First-principles data

## Cu3In2AlO6 (space group C2/m), +3% equibiaxial strain in (010)
DFT-PBE results
remark: doubtful
reciprocal of the direction-averaged inverse hole effective mass: 1.266 m_0

## CrTi5ZrN7 (space group I4mm)
DFT-PBEsol results
density of electronic states g(E) within roughly 0.4 eV on either side of the Fermi level: 0.416 states/eV per atom
spin polarization around the Fermi energy: 1.57 %
largest on-site spin moment: 1.888 μB

## Co3NiSi8 (space group C2/m), -1% uniaxial strain along [010]
DFT (r2SCAN) results
density of electronic states g(E) within roughly 0.4 eV on either side of the Fermi level: 0.260 states/eV per atom
E_strained − E_unstrained: 0.901 meV/atom
uniaxial stress (+ tensile, − compressive): -2.215 GPa

## Sn3SiO8 (space group P2/m)
DFT-PBEsol results
atomic volume: 11.1 Å³/atom

## Na2Zn3Te4 (space group P-43m), +0.5% equibiaxial strain in (111)
DFT (LDA) results
a: 6.351 Å
D_calc: 4.878 g/cm3
nearest-neighbor distance averaged over all atoms: 2.731 Å
shortest Na nearest-neighbour distance: 2.721 Å
longest center-to-vertex distance in the Na coordination polyhedron: 2.791 Å
lattice strain perpendicular to the (111) planes: -0.762 %

## Au3CuSn4 (space group P2/m)
DFT-PBEsol results
density of electronic states g(E) within roughly 0.2 eV on either side of the Fermi level: 0.332 states/eV per atom

## MoCrB8 (space group C2/m), -1.6% strain applied along the [010] axis
PET-OMat-S (machine-learned potential) results
atomic volume: 7.9 Å³/atom

## CdMnSe2 (space group Pm), +3% biaxial strain in the (100) plane
DFT-PBEsol results
atomic volume: 26.5 Å³/atom